Computed values

## Y3Co2Ga (space group P4/mmm)
SevenNet-l3i5 (machine-learned potential) results
lowest optical phonon at the zone centre (negative if imaginary): 16.62 cm⁻¹

## WCu4 (space group R-3m)
DFT (r2SCAN) results
lowest optical phonon at the zone centre (negative if imaginary): 62.13 cm⁻¹